Ru3MoRb2As4 in C222, #21 by r²SCAN => computed energy gap 0.00 eV
Ru2Rb3O8 in R-3m, #166 by r²SCAN => computed energy gap 0.00 eV